Computed values

Calculations on C8H2Br4O4 (C2/m) with vdW-DF2 (remark: doubtful: it includes the strain energy of another functional's geometry) yield an energy of formation of -0.51 eV per atom.

Calculations on Cl1 Sb1 Se1 (P63mc, No. 186) with HSE06+D3 yield a calculated smallest direct gap of 1.618 eV, a shear modulus (Hill average) of 10.99 GPa, a Young's modulus (Hill average) of 27.70 GPa, an elastic constant C11 of 62.51 GPa, an elastic constant C12 of 21.04 GPa and an elastic constant C13 of 6.97 GPa.

Calculations on Ge1 Si7 (R-3m, No. 166) ((0001) in-plane biaxial strain of +1.6%) with r²SCAN yield a lattice constant a of 4.982 Å, a lattice constant c of 24.68 Å, a density of 2.528 g/cm³, a mean distance to the nearest neighbour of 2.470 Å, a shortest distance from Si to its first shell of neighbours of 2.457 Å and a longest distance from Si to its first shell of neighbours of 2.563 Å.

Calculations on Hg3 S2 Se2 Zn1 (Cmm2, No. 35) ([100] axis strained uniaxially by -1%) with r²SCAN yield a volume of 25.9 Å³ per atom.

Calculations on Sn1 Ti2 W1 (Cmcm, No. 63) (under +0.75% shear between [010] and [001]) with GGA-PBEsol yield a density of states within about 0.2 eV of the Fermi level of 0.409 states/eV per atom, an energy relative to the unstrained cell of 0.178 meV/atom and a shear stress of 0.441 GPa.

With HSEsol, we obtain for Sb2 Y1 (P4/nmm, No. 129) a density of states within about 0.4 eV of the Fermi level of 0.443 states/eV per atom.

Calculations on Ca1 Cu2 O3 (Cmmm, No. 65) with GGA-PBEsol yield a bulk modulus of 117 GPa.

Calculations on indium(III) telluride (Imm2, No. 44) with PET-MAD-S 1.6 (machine-learned potential) (remark: doubtful: it includes the strain energy of another functional's geometry) yield an energy of formation of -0.46 eV per atom. When In2Te3 (ZnS type, F-43m) is measured, the formation enthalpy is -199 kJ/mol (298 K).

With PET-OMAD-S (machine-learned potential), we obtain for CaZnV2O7 (C2) a lowest optical phonon at the zone centre (negative if imaginary) of 85.64 cm⁻¹.

Calculations on Co1 Rh1 Si1 Ti1 (Cmmm, No. 65) ((001) in-plane biaxial strain of +2%) with r²SCAN yield a longest distance from Ti to its first shell of neighbours of 2.840 Å and a strain normal to the (001) plane of -1.179 %.

Calculations on Ir2 Pd3 Ru1 Si3 (Amm2, No. 38) with BEEF-vdW yield an energy of formation of -0.48 eV per atom.

Calculations on Cd1 Hg2 S2 Se1 (R3m, No. 160) ((0001) in-plane biaxial strain of -1.5%) with GGA-PBEsol yield a calculated band gap of 0.00 eV.

Calculations on Ca2 Cd1 O3 (P-3m1, No. 164) with r²SCAN yield an elastic constant C33 of 209.1 GPa, an elastic constant C44 of 62.48 GPa, a Poisson's ratio (Hill average) of 0.277, a longitudinal speed of sound in a polycrystal of 6.627 km/s, a transverse speed of sound in a polycrystal of 3.683 km/s and an elastic Debye temperature of 511.5 K.

With HSE06+D3, we obtain for C2H3AgClN (P21/m) (at 1.5 GPa) a calculated smallest direct gap of 4.455 eV.

With GGA-PBEsol, we obtain for Al5 Sb3 Se3 (Pmm2, No. 25) (uniaxial strain ∥ [010]: +2.4%, transverse dimensions constant) a calculated band gap of 0.66 eV.

Calculations on WCo5 (Cmmm) with GGA-PBEsol yield a net moment of 0.75 μB per atom.

With PBEsol+D3(BJ), we obtain for Ca2 O3 Zn1 (P-3m1, No. 164) a calculated smallest direct gap of 3.492 eV.

With rVV10, we obtain for Pt2 Se8 Sn1 Ta1 (P2/m, No. 10) (remark: without LO-TO splitting) a top optical phonon of 222 cm⁻¹.

Calculations on Al2 S1 Se2 (I41md, No. 109) (at 1 GPa) with GLLB-SC yield a mean electron mass of 0.43 electron masses.

Calculations on Ca2HfBiO6 (R3) with rMS-RPBEl yield an energy of formation of -2.40 eV per atom.

Calculations on Be1 N2 O1 Zn3 (P4/mmm, No. 123) with HISS (remark: without LO-TO splitting) yield a top optical phonon of 1345 cm⁻¹.

Calculations on In3 N2 Sb1 (P31m, No. 157) (uniaxial strain ∥ [0001]: +2%, transverse dimensions constant) with r²SCAN yield a density of states within about 0.4 eV of the Fermi level of 0.208 states/eV per atom, an energy relative to the unstrained cell of 3.956 meV/atom and a uniaxial stress, positive in tension of 3.023 GPa.

With PET-OMat-S (machine-learned potential), we obtain for Hf3 Pd4 Si4 (Immm, No. 71) a volume of 16.1 Å³ per atom.

Calculations on Ba4Hf3Te10 (I4/mmm) with GGA-PBEsol yield an energy of formation of -1.15 eV per atom.

With optB88-vdW, we obtain for CdI2-type hafnium diselenide ([0001] axis strained uniaxially by -1.5%) a mean electron mass of 0.46 electron masses.

With rigid-ion Morse (force field), we obtain for zinc zirconate (R3c, No. 161) a volume of 11.5 Å³ per atom.

With GGA-PBEsol, we obtain for Co1 Ni1 Pt2 (Pmm2, No. 25) a net moment of 0.82 μB per atom.

With r²SCAN, we obtain for Y2ScInN4 (Pmmm) (on the lattice of Y2ScGaN4) a calculated smallest direct gap of 1.153 eV.

Calculations on CdHfF6 (R-3) with GGA-PBEsol yield a density of 4.571 g/cm³, a mean distance to the nearest neighbour of 2.016 Å, a lattice constant a of 5.916 Å, a lattice constant c of 14.56 Å and a mean distance from the Cd site to its 6 nearest neighbours of 2.216 Å.

With GGA-PBEsol, we obtain for La4Pt2Pd2As3P (C2) (+2% biaxial strain in the (001) plane) a volume of 21.9 Å³ per atom.

Calculations on Ag1 F2 Li1 Sr2 Te2 (P-4m2, No. 115) with LDA yield a calculated smallest direct gap of 1.946 eV.

With GGA-PBEsol, we obtain for cupric oxide (P42/mmc, No. 131) a density of states within about 0.2 eV of the Fermi level of 0.547 states/eV per atom and a mean Fermi velocity of 3.053 10⁵ m/s.